Calculated properties

Formula; Case; Functional; Remark; Result
Si3Ge (P-4m2) with In on 6.25% of the Ge sites (7.5×10²⁰ cm⁻³); ordered alloy, periodic array of neutral dopants, at the undoped r2SCAN lattice, no spin-orbit coupling; HSE06 on r2SCAN geometries; this method missed its lab check; "optical effective mass of the holes 0.351 m_e; unscreened plasma energy 1.72 eV"
isolated Xe⁰–Pt⁰ atom pair; lowest state found, impact parameter b = 0, vs. E_cm; scalar-relativistic Hartree-Fock; not checked against measurements; "distance of closest approach (at 300 eV) 1.037 Å; distance of closest approach (at 1000 eV) 0.775 Å; distance of closest approach (at 3000 eV) 0.569 Å"
Wulff-shaped particle of brookite (Pbca) TiO2; with water at a chemical potential of -1.5 eV from a free molecule's energy at 0 K, from bulk and surface energies alone; r2SCAN on r2SCAN+rVV10 geometries; "the same calculation in r2SCAN+rVV10 missed its lab check; probably wrong, as the bulk phases come out in the wrong order"; equivalent sphere diameter above which it is more stable than the rutile (P42/mnm) phase (at that phase's density) 5.2 nm
Co(CH2CHCH) adsorbed on Al/Co-terminated CoAl(110); -; rev-vdW-DF2; -; "shortest bond from adsorbate Co to surface Co 2.23 Å; shortest bond from adsorbate Co to surface Al 2.50 Å; shortest bond from adsorbate C to surface Co 1.93 Å; shortest bond from adsorbate C to surface Al 2.21 Å; longest C-H bond length within the adsorbate 1.13 Å; longest Co-C bond length within the adsorbate 2.36 Å"